Simulation summary

amorphous HfO2 with 6.7 OH per nm², reaction Hf(NMe2)4 → HfC8H24N4(H)* (in which the surface's O-H bond parts, with what it took from the surface in brackets; Hf(NMe2)4 = tetrakis(dimethylamido)hafnium) at a full inhibitor layer of phenylphosphonic acid (bound by PhPO3H2 + OH* → PC6H5O3* + H* + H2O; 3.3 per nm²), less one molecule per cell,, 1.19 nm² cell by HSE06-D3(BJ)//r²SCAN+rVV10 (remark: not checked against measurements; one patch of a glass that a learned potential made) → reaction energy before product desorption, relative to the separated reactants -1.22 eV
bare Cu(111), reaction Ru(EtCp)(dmpd) → C14H19Ru* + H* (by C-H scission; Ru(EtCp)(dmpd) = (2,4-dimethylpentadienyl)(ethylcyclopentadienyl)ruthenium) at a full inhibitor layer of acetylacetone (enol) (bound by Hacac → C5H7O2* + ½ H2; 2.7 per nm²), less one molecule per cell,, 1.48 nm² cell, gas at 10 Pa by transition-state theory on r²SCAN+rVV10 (remark: not checked against measurements; the inhibitors move aside, over an unknown barrier; with estimated vibrations) → Arrhenius activation energy of the reaction from the adsorbed state at 250 °C 1.32 eV, log10 of the frequency factor for reaction of the adsorbed molecule in s⁻¹ at 250 °C 14.1, base-10 logarithm of the unimolecular rate constant from the adsorbed state in s⁻¹ at 250 °C 1.4, log10(k_−1/s⁻¹) for the reverse step at 250 °C 4.6, log10 of the probability of reaction per gas-surface collision at 250 °C -7.6
bare TiN(100), reaction Ru(tmm)(CO)3 → Ru(tmm)(CO)2* + CO* (Ru(tmm)(CO)3 = tricarbonyl(trimethylenemethane)ruthenium) at a full inhibitor layer of 1,2-ethanedithiol (bound by ethanedithiol → C2H5S2* + ½ H2; 3.4 per nm²), 1.78 nm² cell by r²SCAN+rVV10 (remark: an unconfirmed saddle; the reference layer relaxed to a lower form) → Bader charge of the reacting Ti atom at the transition state 1.87 e, Bader charge of the reacting Ru atom at the transition state 0.85 e, Bader charge of the reacting C atom at the transition state 1.08 e
W(110), with half a layer of O in threefold hollows (2×1), reaction Ru(tmm)(CO)3 → Ru(tmm)(CO)2* + CO* (Ru(tmm)(CO)3 = tricarbonyl(trimethylenemethane)ruthenium), 1.13 nm² cell, gas at 10 Pa by transition-state theory on optB88-vdW//r²SCAN+rVV10 (remark: r2SCAN+rVV10 missed its lab check on sticking probabilities; a lower path may exist; a lower, reacted state exists; the saddle may be that of another motion) → log10(k_−1/s⁻¹) for the reverse step at 250 °C 9.2
dehydrated a-SiO2 (1.4 free OH nm⁻², strained and exposed Si), tricarbonyl(trimethylenemethane)ruthenium adsorbed on a full inhibitor layer of butanethiol (bound by BuSH → C4H9S* + H*; 0.7 per nm²), 1.45 nm² periodic slab model by r²SCAN+rVV10 (remark: not checked against measurements; one patch of a glass that a learned potential made; the slab has a lower form) → molecular adsorption energy, E(surface + molecule) − E(surface) − E(molecule) -0.76 eV
bare ruthenium(0001), reaction Ru(tmm)(CO)3 → C7H5O3Ru* + H* (by C-H scission; Ru(tmm)(CO)3 = tricarbonyl(trimethylenemethane)ruthenium) at a full inhibitor layer of acetone (bound by acetone → C3H5O* + ½ H2; 4.4 per nm²), less one molecule per cell,, 1.57 nm² periodic slab model by rev-vdW-DF2//r²SCAN+rVV10 (remark: not checked against measurements; no path to this product was searched; the inhibitors move aside, over an unknown barrier) → reaction energy before product desorption, relative to the separated reactants -2.22 eV